Simulation summary

1. clean Cu(111), reaction [C4H9S]* + HfCp2Me2 → Me* + [C4H9S]Hf(C5H5)2Me (HfCp2Me2 = bis(cyclopentadienyl)dimethylhafnium) at a full inhibitor layer of butanethiol (bound by BuSH → C4H9S* + ½ H2; 6.1 per nm²), 1.48 nm² cell, gas at 10 Pa: transition-state theory on r2SCAN+rVV10 (remark: not checked against measurements; a structure isn't fully relaxed; a surface atom is drawn up, over an unknown barrier; an inhibitor lifts off the surface, over an unknown barrier; from a constrained structure, not a true saddle; includes a rearrangement of the surface; with estimated vibrations) base-10 logarithm of the Arrhenius A factor for reaction from the adsorbed precursor state in s⁻¹ at 250 °C 12.0
2. clean W(110), reaction AlEt3 → AlEt2* + Et* (AlEt3 = triethylaluminium) at a full inhibitor layer of butanethiol (bound by BuSH → C4H9S* + ½ H2; 6.1 per nm²), 1.48 nm² cell, gas at 10 Pa: transition-state theory on r2SCAN+rVV10 (remark: not checked against measurements; from a constrained structure, not a true saddle; with estimated vibrations) base-10 logarithm of the Arrhenius A factor for reaction from the adsorbed precursor state in s⁻¹ at 250 °C 10.1, base-10 logarithm of the unimolecular rate constant from the adsorbed state in s⁻¹ at 250 °C -33.5
3. amorphous HfO2 with 6.7 OH per nm², reaction O-H* + HfCl4 → O-HfCl3* + HCl at a full inhibitor layer of butyltrihydroxysilane (bound by Si(nBu)(OH)3 + OH* → SiC4H11O3* + H2O; 4.2 per nm²), 1.19 nm² cell, gas at 10 Pa: transition-state theory on r2SCAN+rVV10 (remark: not checked against measurements; an unconfirmed saddle; one patch of a glass that a learned potential made; other bonds change too; the reference layer relaxed to a lower form; with estimated vibrations) base-10 logarithm of the Arrhenius A factor for reaction from the adsorbed precursor state in s⁻¹ at 250 °C 11.4, base-10 logarithm of the unimolecular rate constant from the adsorbed state in s⁻¹ at 250 °C 2.1
4. bare TiN(100) slab, reaction Si2Cl6 → SiCl3* + SiCl3* at a full inhibitor layer of butanethiol (bound by BuSH → C4H9S* + ½ H2; 5.6 per nm²), 1.78 nm² cell, gas at 10 Pa: transition-state theory on r2SCAN+rVV10 (remark: not checked against measurements; from a constrained structure, not a true saddle; the inhibitors move aside, over an unknown barrier; the reference layer relaxed to a lower form; with estimated vibrations) base-10 logarithm of the Arrhenius A factor for reaction from the adsorbed precursor state in s⁻¹ at 400 °C 11.8, base-10 logarithm of the unimolecular rate constant from the adsorbed state in s⁻¹ at 400 °C -34.8
5. clean Ru(0001), reaction HfCp(NMe2)3 → C11H22HfN3* + H* (by C-H scission; HfCp(NMe2)3 = (cyclopentadienyl)tris(dimethylamido)hafnium) at a full inhibitor layer of (dimethylamino)dimethyl(octyl)silane (bound by SiMe2(nOct)(NMe2) → SiC12H28N* + ½ H2; 1.9 per nm²), 1.57 nm² cell, gas at 10 Pa: transition-state theory on r2SCAN+rVV10 (remark: not checked against measurements; may include the layer's own decomposition; with estimated vibrations) base-10 logarithm of the Arrhenius A factor for reaction from the adsorbed precursor state in s⁻¹ at 250 °C 8.4
6. amorphous Al2O3 with 7.2 F per nm², reaction F* + Hf(MeCp)2Me(OMe) → Me* + Hf(MeCp)2F(OMe) (Hf(MeCp)2Me(OMe) = methoxo(methyl)bis(methylcyclopentadienyl)hafnium), 2.22 nm² cell, gas at 10 Pa: transition-state theory on r2SCAN+rVV10 (remark: this method missed its lab check on sticking probabilities; a lower path may exist; an unconfirmed saddle; one patch of a glass that a learned potential made; the slab has a lower form; with estimated vibrations) base-10 logarithm of the Arrhenius A factor for reaction from the adsorbed precursor state in s⁻¹ at 250 °C 12.1, base-10 logarithm of the unimolecular rate constant from the adsorbed state in s⁻¹ at 250 °C -2.8
7. amorphous SiO2 with 4.1 OH/nm², reaction O-[C5H10F3Si]* + MoCl5 → O-MoCl4* + [C5H10F3Si]Cl at a full inhibitor layer of (dimethylamino)dimethyl(3,3,3-trifluoropropyl)silane (bound by SiMe2(C2H4CF3)(NMe2) + H* → SiC5H10F3* + C2H7N; 2.1 per nm²), less one molecule per cell,, 1.45 nm² cell, gas at 10 Pa: transition-state theory on r2SCAN+rVV10 (remark: not checked against measurements; one patch of a glass that a learned potential made; the slab has a lower form; with estimated vibrations) base-10 logarithm of the Arrhenius A factor for reaction from the adsorbed precursor state in s⁻¹ at 400 °C 13.2, base-10 logarithm of the unimolecular rate constant from the adsorbed state in s⁻¹ at 400 °C -4.5